Calculated properties

We ran r²SCAN on HSE06 geometries on a Cr-for-Si substitution in alpha-quartz SiO₂ (charge -2, spin 2, about C2 symmetry, nucleus: Si with 4 O at 1.55 to 1.65 Å, 3.12 Å from the atom with the most spin, mean of 2 alike) and found that its net spin within the atom's Voronoi cell is 0.006 electrons.

When CH₃CN on Mo(110) is calculated with detailed balance with unit sticking on optB88-vdW//rev-vdW-DF2 (remark: the same calculation in rev-vdW-DF2 missed its lab check on binding energies), the log10(k_d/s⁻¹) for desorption at 200 °C is -15.4, the log10(k_d/s⁻¹) for desorption at 300 °C is -9.7 and the log10(k_d/s⁻¹) for desorption at 400 °C is -5.7.

We ran RPBE//rev-vdW-DF2 on the surface reaction Ti(NH₂)F₄_ads → Ti(NH₂)F₃_ads + F_ads on TiN(100), N/Ti termination and found that its E_a from the adsorbed reactant is 1.32 eV.

When the etch step (*Si)(*SiH)2SiBr + HF(g) → (*Si)(*SiH)SiBrF + *SiH2 (HF breaking the Si-Si chain bond) on H-terminated Si(110) (one H per surface Si atom) (1.25 nm² supercell) is calculated with RPBE//r²SCAN+rVV10 (remark: not checked against measurements), the E_ads of the reactant (negative if bound) is -0.09 eV, the product energy relative to the separated reactants is 0.86 eV and the net energy change from non-interacting reactants to product at the preferred site among those tested is 0.85 eV.